According to r2SCAN+rVV10, an SnS-type monolayer of Ge2STe (Ge and S above, Ge and Te below) (after relaxation of an initially polar structure) (remark: not checked against measurements; another form is lower than the polar one) has a minimum Ge–S distance for 5-fold coordinated Ge of 2.36 Å, a max. Ge-S distance (Ge CN = 5) of 3.57 Å, a minimum Ge–Te distance for 5-fold coordinated Ge of 2.74 Å and a max. Ge-Te distance (Ge CN = 5) of 3.28 Å.